r2SCAN+rVV10 gives Te₂Se [P6₃mc] (uniaxially strained by +3% along [0001]) an electron effective mass of 0.13 m0.
r2SCAN+SOC gives Al₅SiTe₄ [I4/m] (remark: doubtful: it includes the strain energy of another functional's geometry) a heat of formation of -0.13 eV per atom.
PBEsol predicts that Y2ScNi9 [R-3m] (at 1.5 GPa) has a total magnetic moment per atom of 0.03 μ_B/atom.
SOGGA11-X predicts that Cs₂NaYbCl₆ [Fm3̄m] ((001)-plane biaxial strain: -1.2%) (remark: 4f levels left out) has a calculated smallest direct gap of 8.468 eV.
MACE-MPA-0 (machine-learned potential) gives Ta₃PdAu₂ [P4/mmm] a VRH shear modulus G of 69.92 GPa, a VRH-averaged elastic modulus E of 189.1 GPa, a c11 of 307.3 GPa, a c12 of 166.4 GPa, a c13 of 169.6 GPa and a c33 of 293.5 GPa.
HSE12 predicts that FeCo₃Pd [P1] (ordered P1 structure) has a total magnetic moment per atom of 1.90 μ_B/atom.
HISS predicts that hexagonal C40 titanium disilicide ((101̄0)-plane biaxial strain: +2%) has an electronic DOS in a window of about ±0.2 eV centered on the Fermi energy of 0.294 states/eV per atom, an E_strained − E_unstrained of 14.54 meV atom⁻¹ and an average in-plane stress (tensile positive) of 8.272 GPa.
LDA gives Hf₂TiS₂Se₄ [P3̄m1] (remark: doubtful: it includes the strain energy of another functional's geometry) a heat of formation of -1.32 eV per atom.
PET-OMAD-S (machine-learned potential) predicts that B2 ScCu [Pm-3m] has a bulk modulus B_0 of 90 GPa.
PBEsol predicts that Ta3PdIr2 [P4/mmm] has a bulk modulus B_0 of 269 GPa.
HSE06 gives BaCdSeTe [R3m] a density of 5.879 g/cm³, an average nearest-neighbour interatomic distance of 3.068 angstrom, an a of 4.545 angstrom, a c lattice constant of 21.61 angstrom and a mean bond length between the Cd site and its 6 nearest neighbours of 3.037 angstrom.
PBEsol predicts that MnFe₃P₄ [Pmm2] has a calculated VBM–CBM gap of 0.00 eV.
rev-vdW-DF2 gives VSnSe₄ [C2/m] a volume per atom of 23.0 A^3/atom.
HSE06+BSE predicts that In2PbZnCl6 [R-3] has a BSE refractive index at 589 nm of 2.370.
MACE-MPA-0 (machine-learned potential) predicts that Co3CuAl4 [P4/mmm] (+2.4% uniaxial strain along [100], other dimensions held) has an E_strained − E_unstrained of 5.181 meV atom⁻¹ and a uniaxial stress (+ tensile, − compressive) of 5.559 GPa.
HSE06 predicts that La₄Zn₂In [R3̄m] has a calculated VBM–CBM gap of 0.00 eV.
LDA predicts that WMoGeSi₃ [P4mm] ((001)-plane biaxial strain: +0.75%) has a calculated VBM–CBM gap of 0.00 eV.
SevenNet-0 (machine-learned potential) predicts that NbS (niobium(II) sulfide) [P4/nmm] has a heat of formation of -0.96 eV per atom.
HISS gives NiFe₈Pt₃ [P2/m] a volume per atom of 13.8 A^3/atom.
rev-vdW-DF2 predicts that CaVI4 [P2/m] has a volume per atom of 35.3 A^3/atom.
LDA gives YZr₂Al₄ [I4/mmm] (remark: doubtful: it includes the strain energy of another functional's geometry) a heat of formation of -0.44 eV per atom.
r2SCAN+rVV10 gives RuPd₂NiSi₄ [Pm] (uniaxially strained by -1% along [010]) an electronic DOS in a window of about ±0.2 eV centered on the Fermi energy of 0.208 states/eV per atom.
HSE06 predicts that ordered ZnGa₀.₅Al₀.₅ [C2/m] ((001)-plane biaxial strain: +1.2%) (remark: doubtful: the k-mesh, or the interpolation on it, may be too coarse) has an electronic DOS in a window of about ±0.2 eV centered on the Fermi energy of 0.288 states/eV per atom and an avg. Fermi velocity v_F of 14.16 10⁵ m/s.
r2SCAN gives Sr₂GeO₄ (strontium orthogermanate) [P2₁/c] a heat of formation of -2.78 eV per atom.
PBEsol gives Co3AgCu3 [Imm2] an a of 2.569 angstrom, a b of 3.452 angstrom, a c lattice constant of 18.53 angstrom, a density of 9.605 g/cm³ and an average nearest-neighbour interatomic distance of 2.461 angstrom.
HSE06 gives VPt₃ [P6₃/mmc] (FM) an electronic DOS in a window of about ±0.2 eV centered on the Fermi energy of 0.603 states/eV per atom, a degree of spin polarisation around E_F of 70.07 % and a maximum local spin moment of 1.568 μB. When VPt3 (phase not stated) is measured, the ordered moment is 1 μB (for V, 1.7 K, atomically ordered).
HSE06 predicts that B2 CoFe ((110)-plane biaxial strain: +4.5%) has an electronic DOS in a window of about ±0.2 eV centered on the Fermi energy of 0.152 states/eV per atom, a degree of spin polarisation around E_F of 54.33 % and a maximum local spin moment of 3.336 μB. Measurements on unstrained CoFe (CuZn type, Pm-3m) find an ordered moment of 3 μB (for Fe, ordered state).
mBJ predicts that CdMnSe2 [Cm] (+1.6% biaxial strain in the (001) plane, other dimensions held) has an electron effective mass of 0.26 m0.
PBEsol gives Sr2CdH6 [P-3m1] (on the lattice of Sr2MgH6) a calculated smallest direct gap of 1.236 eV.
PET-OMat-S+D3(BJ) (machine-learned potential) predicts that PbGe₃O₈ [C2/m] (uniaxially strained by +1.6% along [010]) has an E_strained − E_unstrained of 2.375 meV atom⁻¹ and a uniaxial stress (+ tensile, − compressive) of 4.428 GPa.
HSE06 predicts that Zr₂Pt₂GaBi [I4̄2d] (biaxially strained by +2% in the (110) plane, cell otherwise fixed) has a calculated VBM–CBM gap of 1.12 eV.
HSE06 gives Pb₆CdSnSe₈ [P2/m] (uniaxially strained by -1.5% along [100]) a volume per atom of 28.1 A^3/atom.